| Compound | Space group | Case | Functional | Remark | Result |
|---|---|---|---|---|---|
| gas-phase reaction Ti(NMe2)3(NC4H8) → Ti(NMe2)3 + NC4H8 | - | NC4H8: pyrrolidino | ωB97M(2)//PBE0-D3(BJ) | not checked against measurements | bond-breaking enthalpy at 298 K 339.0 kJ mol⁻¹ |
| transition state in the aqueous cleavage of the Si-O bond of Si(CH3)2-O in the ring Si(CH3)2O(SiH2O)2 (a cluster model of a low-k organosilicate) by water (helped by H3PO4) | - | 3 further explicit waters, etchant at 1 mol/L, direct path with no adduct; at this point: Si-O forms, Si-O breaks and 2 H transfers | ωB97M-V/SMD//B3LYP-D4 | - | Wiberg bond index (WBI) for the Si-O bond to the departing group 0.38; IAO atomic charge at the Si centre 1.64 e; IAO charge on the leaving O -0.89 e; WBI of the forming Si–O bond 0.34 |
| the reaction CNH* → NH* + C* on Si-terminated Mo3Si(110) | - | - | rev-vdW-DF2 | not checked against measurements | energy change of the surface reaction, each species adsorbed on its own -0.04 eV |
| amorphous HfO2 with 6.7 OH/nm² | - | inhibitor layer of acetic acid (bound by AcOH + OH* → C2H3O2* + H2O), 1.19 nm² cell | optB88-vdW//r2SCAN+rVV10 | r2SCAN+rVV10 missed its lab check on layers' densities and losses; one patch of a glass that a learned potential made | differential reaction energy per molecule between coverages of 0 and 0.8 nm⁻² -0.45 eV; differential reaction energy per molecule between coverages of 0.8 and 1.7 nm⁻² -0.57 eV; differential reaction energy per molecule between coverages of 1.7 and 2.5 nm⁻² -0.57 eV; differential reaction energy per molecule between coverages of 2.5 and 3.3 nm⁻² -0.52 eV; differential reaction energy per molecule between coverages of 3.3 and 4.2 nm⁻² -0.83 eV; differential reaction energy per molecule between coverages of 4.2 and 5 nm⁻² -0.07 eV |
| Hf0.5Zr0.5O2 (polar orthorhombic Pca2₁) doped with Mg on 3.12% of the cation sublattice and charge-balanced by vacancies on 1.56% of O sites | - | (001) film at -1% biaxial strain, one quasi-random Zr16Hf15MgO63 cell, uniform polarization reversal with oxygen crossing the cation planes, through Pbcm | r2SCAN+rVV10 | - | mean anion displacement relative to the cations 0.695 angstrom; path-averaged dynamical charge of the anion -1.98 e |
| clean TiN(100) surface | - | reaction GaMe3 → C3H8Ga* + H* (by C-H scission, on the surface's metal atoms; GaMe3 = trimethylgallium), 1.16 nm² cell | rev-vdW-DF2//r2SCAN+rVV10 | r2SCAN+rVV10 missed its lab check on barriers | ΔE‡ (from the adsorbed state) 1.84 eV; apparent barrier (transition state vs. separated reactants) 0.63 eV |
| Cl in place of one N atom 0.8 Å below the N-terminated ε-TaN(10-11) surface | - | Cl relaxes off the site | rev-vdW-DF2 | metastable, as the impurity lies lower away from the site | Cl height above the topmost atoms of the clean surface 1.26 angstrom; off-site relaxation distance of chlorine 2.18 angstrom; shortest Cl–Ta distance 2.45 angstrom; Bader charge on Cl -0.64 e; maximal displacement magnitude among host atoms 0.17 angstrom |
| gaseous W(OMe)5 | - | - | PBE0-D3(BJ) | - | smallest W-O interatomic distance, central atom to ligand 1.854 angstrom; longest W-O bond length, centre to ligand 1.936 angstrom; intrinsic atomic orbital (IAO) charge of the central W atom 1.82 e; net Bader charge on the W center 2.80 e |
| CH3CH2OH* + F* → CH3CH2O* + HF* on Ru(0001) | - | - | rev-vdW-DF2 | - | O-H separation at the saddle point for the dissociating bond 2.06 angstrom; d(H–F) at the transition state for the incipient bond 0.96 angstrom; magnitude of the imaginary vibrational wavenumber at the saddle point, slab kept rigid 242 cm^-1; total net Bader charge of the adsorbed species in the TS geometry -0.55 e; ΔZPE‡ (forward) -0.05 eV |
| AlN in the flat-layer P6_3/mmc-type hexagonal structure (planarity imposed), 16.7% of cation sites occupied by Sc | - | clamped to the wurtzite phase's (0001) plane at -2% biaxial strain, one quasi-random Al40Sc8N48 cell | PBEsol | not checked against measurements | a 3.123 angstrom; c lattice parameter 4.536 angstrom |
| the gas-phase dissociative ionization e⁻ + GeMe3(dmae) → GeMe3 + dmae⁺ (rearranged) + 2 e⁻ | - | dmae: 2-dimethylaminoethoxo | r2SCAN-D4//ωB97X-D3(BJ) | not checked against measurements | thermodynamic energy threshold E_thr at 0 K 8.78 eV |
| amorphous SiO2 with 4.1 OH/nm² | - | reaction O-H* + HfCp2Me2 → O-Hf(C5H5)2Me* + CH4 (HfCp2Me2 = bis(cyclopentadienyl)dimethylhafnium) at a full inhibitor layer of trimethoxy(propyl)silane (bound by Si(nPr)(OMe)3 + H* → SiC5H13O2* + CH4O; 2.8 per nm²), 1.45 nm² cell, gas at 10 Pa | transition-state theory on r2SCAN+rVV10 | not checked against measurements; from a constrained structure, not a true saddle; one patch of a glass that a learned potential made; the slab has a lower form; with estimated vibrations | log10(A / s⁻¹) for the reaction from the adsorbed state at 250 °C 12.1; log10(k/s⁻¹) from the adsorbed state at 250 °C -31.6 |
| gas-phase dissociation MoO2(NMe2) → MoO2 + NMe2 | - | - | ωB97M-V//ωB97X-D3(BJ) | not checked against measurements | bond dissociation energy D_0 3.82 eV |
| a-HfAl2O5 | - | reaction Al-O + NH3 → Al-NH2 + H-O of one molecule with one Al-O bond, at one 1.82 Å bond picked as typical, with the attacked Al bonded to 5 O, and the leaving O to 3 Al at angles of 98° and 132° to the bond, at the transition state | r2SCAN+rVV10 | a learned potential made the glass; other bonds change too; the attacked bond doesn't fully break | QTAIM charge of the attacked Al center 2.51 e; net atomic charge of the leaving O from Bader analysis -1.57 e; Bader effective charge of the N atom originating from the molecule -1.50 e; Bader charge of the transferred hydrogen 0.54 e |
| amorphous multicomponent oxide with In, Ga and Zn cations in a mole ratio of 10:1:1 | - | O atom (bonded to 4 In; 2.81 Å from the defect) at an O vacancy holding one H (charge -1; as H on metal; the missing O was bonded to 3 In; nearest metals In at 2.1 Å, In at 2.2 Å, In at 2.4 Å, Ga at 2.9 Å and In at 3.5 Å) | r²SCAN | not checked against measurements; a learned potential made the glass; it may ionize in a larger cell; metals trap two of the electrons, and in HSE06 such forms are almost never as stable as charge +1; includes a lasting rearrangement of the glass; without the cell's charged background, about 0.2 eV higher per unit of positive charge; with the core hole its sign may differ | initial-state O 1s binding energy relative to the average for oxygen in the defect-free film 0.17 eV; O 1s binding energy shift without final-state effects, relative to the same atom in the absence of the defect 0.25 eV |
| monolayer WSe2 capped with amorphous HfO2 | - | Se atom (bonded to 3 W at 2.49 to 2.54 Å; 3.1 Å from the defect's centre; 1.7 Å into the monolayer WSe2 from the interface) at a Se vacancy (charge 0; 1.6 Å into the monolayer WSe2 from the interface) in a stack | r2SCAN ΔSCF on HSE06+D3(BJ) geometries | atoms' shifts narrowly missed their lab check; one small model of the interface | core-level Se 3d binding-energy shift (relative to the mean line inside the monolayer WSe2 without the defect) -0.03 eV |
| cubic copper | No. 225 | Be on Cu's site at the top of the slip by 1/6[11-2] on (111) | r²SCAN | not checked against measurements | ΔE_seg (site adjacent to the fault plane, nearest position, negative = segregation favored) -0.018 eV; Δγ per 1% of sites (dilute random solution estimate) -1.7 mJ/m² |
| Ru_2 on clean RuO2(110) | - | lowest form found, unreacted with the surface | RPBE | the same calculation in r2SCAN+rVV10 missed its lab check; rests on an intact structure that is metastable against reacting with the surface; the slab's magnetism may be an artefact | binding energy per atom relative to isolated adatoms (positive = bound) 0.65 eV; E_(N−1) + E_1 − E_N (adsorbed clusters and isolated adatom) 1.31 eV; energy per atom relative to the bulk metal 2.30 eV; binding energy per atom relative to free atoms (positive = bound) 3.67 eV |
| gaseous Ni(C2Me2)(CO)2 | - | name: (2-butyne)dicarbonylnickel | ωB97M-V//ωB97X-D3(BJ) | not checked against measurements; more diffuse functions might bind the anion more; the ion is at best metastable | AEA -0.09 eV; VDE of the anion 0.06 eV |
| Kr–Re pair (neutral atoms, isolated) | - | lowest electronic state found, relative to the separate atoms | scalar-relativistic r2SCAN | not checked against measurements; lacks spin-orbit coupling, which matters here | interaction potential at an internuclear distance of 1.8 Å 8.845 eV; interaction potential at an internuclear distance of 2 Å 4.458 eV; interaction potential at an internuclear distance of 2.2 Å 2.250 eV; interaction potential at an internuclear distance of 2.4 Å 1.209 eV; interaction potential at an internuclear distance of 2.6 Å 0.685 eV; interaction potential at an internuclear distance of 2.8 Å 0.400 eV |
| InAs:B (F-43m, N_B = 5.6×10²⁰ cm⁻³, 3.12% of In sites) | - | periodic array of neutral dopants, at the undoped r2SCAN+rVV10 lattice, no spin-orbit coupling | TASK on r2SCAN geometries | not checked against measurements | conduction-band velocity normalised to the undoped value, after correction for supercell folding, at the energy to which one electron per dopant would fill the band 0.94; conduction-band spectral weight after unfolding, at the energy one electron per impurity atom would reach 80 %; B-derived fraction of the conduction band (CB) at the nominal Fermi level for one electron per impurity 2.1 %; conduction-band character from the original atom on the dopant site before substitution, at the one-electron-per-dopant Fermi level 1.8 % |
| interstitial O in amorphous In-Zn oxide (In:Zn = 1:1) | - | at a site where it rests at charge 0 as a peroxide ion, with O bonded to Zn at 2.01 Å, Zn at 2.09 Å, In at 2.22 Å, and O bonded to In at 2.15 Å, In at 2.46 Å | HSE06 (relaxed in HSE06) | a learned potential made the glass; not checked against measurements, and a related check on crystals missed; the RPA puts such levels lower in energy; one site in one model | trap depth E_c − E_t (0/2-) 0.82 eV |
| tetragonal (P42/nmc) phase of ZrO2 doped with Lu on 12.5% of cation sites, with 3.12% of the O sites vacant for charge compensation | - | stress-free, one quasi-random Zr28Lu4O62 cell | PBEsol | not checked against measurements | shortest cell edge in the pseudocubic setting 5.093 angstrom; middle pseudocubic lattice parameter 5.098 angstrom; maximum pseudocubic lattice parameter 5.134 angstrom |
| W on Se's site in free-standing monolayer 2H-WSe2 | - | - | HSE06 | - | charge state with the lowest formation energy at midgap E_F 0.00 e; largest stable q (signed) 1 e; lowest accessible stable charge state q -1 e |